Simulation summary

Ca2IrRhGe4 in Amm2, Bi substituting for Ge (next to 1 Ge, 2 Ir and 1 Rh), 1 in 16 by vdW-DF-cx (remark: doubtful: it includes the strain energy of another functional's geometry) -> substitution energy E<sub>sub</sub> 0.8 eV
In<sub>2</sub>Pt<sub>3</sub> in P6<sub>3</sub>/mmc, Cu<sub>Pt</sub> defect, substitution level 1/24 by PET-OMat-S (machine-learned potential) -> substitution energy E<sub>sub</sub> 0.6 eV
CdCu<sub>2</sub>GeSe<sub>3</sub>Te in Cm, S<sub>Te</sub> defect, substitution level 1/4 by DFT (PBEsol) -> substitution energy E<sub>sub</sub> -0.6 eV
Ge3N4 in I41/amd, Ru substituting for Ge (6-fold site), 1 in 12 by DFT (r2SCAN) -> substitution energy E<sub>sub</sub> 1.4 eV